DFT results

According to sX-LDA, PtY$_3$Mg$_3$Si$_2$ [P-62m, No. 189] has a mean density of states in a window of roughly ±0.4 eV centred on E$_F$ of 0.361 states/eV per atom.
At the HSE level, a neutral Ga vacancy (3-fold site) in Ca3Mg2Ga4 [C2/m] (27-atom cell, from the pure elements) (remark: doubtful: it includes the strain energy of another functional's geometry) shows a formation energy E$_f$ of 1.2 eV.
According to r²SCAN+rVV10, Ru$_3$Cr (001) [Pmmn, No. 59] (4.6-Å-thick slab) has an E$_{vac}$ − E$_F$ of 4.9 eV.
At the OFR2 level, a neutral Ga-on-Rh antisite in Ir2RhGa6 [P-3m1] (36-atom cell) shows a mean density of states in a window of roughly ±0.4 eV centred on E$_F$ of 0.428 states/eV per atom.
According to HSEsol+SOC, Rb$_3$OI (11-20) [P6$_3$/mmc, No. 194] (15.4-Å-thick slab) has a computed minimum direct band gap of 1.704 eV.
According to DFT-LDA, Se substituting for Sb (site 1 of 3) in In8P5Sb3 [P1] (1 in 6) (remark: doubtful: it includes the strain energy of another functional's geometry) has a substitution energy of -0.5 eV.
At the GGA-PBEsol level, Al$_5$Cu$_2$NiCoRu [Amm2, No. 38] shows a mean density of states in a window of roughly ±0.4 eV centred on E$_F$ of 0.333 states/eV per atom, an arithmetic mean of the Voigt and Reuss shear moduli of 83.81 GPa, a Young's modulus E in the Hill approximation of 215.7 GPa, a highest Gamma-point phonon wavenumber of the calculated cell of 389.1 1/cm, a highest spin moment of any atom of 0.129 μB and a RuNi$_2$Cu$_2$Al$_5$–RuCo$_2$Cu$_2$Al$_5$ mixing energy (Amm2 endmembers as reference) of -5.215 meV atom⁻¹.
According to HSE, Nb$_4$Li$_{12}$PO$_{13}$ [P1, No. 1] has a computed energy separation between the highest filled and lowest empty states of 0.000 eV and a highest spin moment of any atom of 0.135 μB.
At the HSE level, Mg incorporated on the Ta sublattice in TaSi$_2$ [P3$_2$12, No. 153] (1 out of 9) shows a mean density of states in a window of roughly ±0.4 eV centred on E$_F$ of 0.223 states/eV per atom.
According to DFT-LDA, a (010)-oriented film of Rh$_2$Ti (approx. thickness 12 Å, Ta instead of the outermost Ti) has a mean density of states in a window of roughly ±0.2 eV centred on E$_F$ of 0.575 states/eV per atom.
According to rVV10, a two-dimensional crystal of PtSnTiS$_6$ [Cm, No. 8] (1 layer thick) (remark: doubtful) has an electron band mass of 1.99 mₑ.
According to HSE, a neutral O vacancy in tetragonal ZrOS [P4/nmm, No. 129] (24-atom supercell, elemental reference states) (remark: doubtful: it includes the strain energy of another functional's geometry) has a formation energy E$_f$ of 4.6 eV.
According to HISS+SOC, a two-dimensional crystal of Zr$_2$Se$_3$Te has an ionisation energy of 5.8 eV.
At the BLYP level, CrRbF$_6$ (11-20) [R-3, No. 148] (7.5-Å-thick slab) shows a net spin moment of 0.1 Bohr magnetons per atom.
According to GGA-PBEsol, ScBaAs (101) [P4/nmm, No. 129] (11.9-Å-thick slab) has an E$_{vac}$ − E$_F$ of 2.3 eV.
According to r²SCAN, Sb substituting for Se (site 7 of 8) in Ta2WMoSe8 [P1] (1 in 16) (remark: doubtful: the cells may differ in a second way, such as a distortion that only some of them made, so their differences needn't come from the stated change) has a mean density of states in a window of roughly ±0.4 eV centred on E$_F$ of 0.446 states/eV per atom.